Calculated properties

Compound  Case  Method  Remark  Result
vacuum-separated Hf0.5Zr0.5O2 (001) slab containing 8 cation planes and constructed from the non-centrosymmetric orthorhombic structure (space group Pca2_1)  polar along c, alternating Hf/Zr cation planes, lateral lattice relaxed (areas as cut), bare surfaces named after the polarization direction as cut  r²SCAN on r²SCAN+rVV10 geometries  not checked against measurements; the film left that phase as it relaxed, and what it became depends on the search  excess energy per surface area (mean of both faces, relative to the crystal) 1.056 J/m²; energy relative to the bulk monoclinic (P21/c) phase 273.2 meV per cation; vacuum level at the polarization's positive face minus that at its negative face 0.01 eV
a free-standing (111) film of 3 cation layers cut from polar orthorhombic (Pca21) ZrO2  polar axis c, with 4 H2O taken up on each face per 46 Å² cell  r²SCAN+rVV10  not checked against measurements; includes the effect of the field from its faces' net charge  excess energy per surface area (mean of both faces, relative to the crystal and free H2O at 0 K) -0.252 J/m²; energy relative to the bulk monoclinic (P21/c) phase and free H2O at 0 K -85.0 meV per cation
vacuum-separated HfO2 (111) slab containing 8 cation planes and constructed from the non-centrosymmetric orthorhombic structure (space group Pca2_1)  P ∥ c, 4 × (O → 2 F) per face, 45 Å² cell  r²SCAN+rVV10  not checked against measurements; includes the effect of the field from its faces' net charge  excess energy per surface area (mean of both faces, relative to the crystal and free HF and H2O at 0 K) -0.751 J/m²; energy relative to the bulk monoclinic (P21/c) phase and free HF and H2O at 0 K -86.8 meV per cation; energy change from the bare film (per O replaced by 2 F, taking up HF and giving off H2O, negative if favorable) -1.845 eV